Computed values

V3AsN [Cmcm]
functional: r2SCAN
remark: The state that began with all its spins parallel has lost its moments, and lies 15 meV per spin above this order in r2SCAN, which is far less than parallel spins do in the model. So its spins don't follow the model, and none of these values can be relied on
magnon bandwidth W: 592 meV
highest magnon speed: 150 km s⁻¹